Computed values

r2SCAN predicts that ordered SrSn₀.₅Ge₀.₅Te₂ (space group #166) has a mass density of 5.36 g/cc, a ΔE vs. competing phases of 97 meV/atom and a cohesive energy E_c of 3.47 eV/atom.
r2SCAN+rVV10 gives Ag₂TiS₃ (space group #143) a volume per atom of 19.6 Å^3/atom.
r2SCAN predicts that Sc₂Hf₄Re₉Al₃ (space group #166) has an average vacancy-set energy of 3.43 eV.
r2SCANh gives Y7Al16SbN24 (space group Pm) a net spin moment of 0.00 μB/atom.
r2SCAN predicts that an ErPt₂Ga(101̄1) slab (space group #194) has a vacuum work function of 3.47 eV.
r2SCAN+rVV10 predicts that Cs₂LiAlAsP (space group #12) has a theoretical E_gap of 1.73 eV.
r2SCAN gives LiHgAl₃Si₃O₁₂ (space group #173) a mass density of 3.36 g/cc, a ΔE vs. competing phases of 67 meV/atom and a cohesive energy E_c of 5.82 eV/atom.
DD-r2SCANH with spin-orbit coupling gives Mg₂₄HgZn₇O₃₂ (space group #111) a theoretical E_gap of 4.14 eV.